DFT results

formula; case; functional; remark; result
Σ3 (111)[1-10] symmetric tilt grain boundary in bcc Fe; -; RPBE; "not checked against measurements; a lower structure may exist"; work of separation 3.35 J/m^2
aqueous cleavage of the Si-Si bond of SiH2(OH)-SiH2PH2 (a cluster model of phosphorus-doped silicon) by water; extra explicit H2O: 3, medium: pure water, mechanism: direct with no adduct; ωB97M-V/SMD//B3LYP-D4; this method missed its lab check; "Gibbs free energy of the reactant complex relative to the separated reactants at 25 °C 18.3 kJ/mol; ΔG(TS1) vs. separated reactants (Si-O forms, Si-Si breaks, H transfer, 25 °C) 101.2 kJ/mol; relative Gibbs energy ΔG of the intermediate (bond cleaved, incoming group bound to the central atom, 25 °C, separated reactants as zero) 80.3 kJ/mol; Gibbs free energy of the second transition state (H transfer) relative to the separated reactants at 25 °C 83.6 kJ/mol; ΔG_PC relative to isolated reactants (T = 25 °C) -89.6 kJ/mol"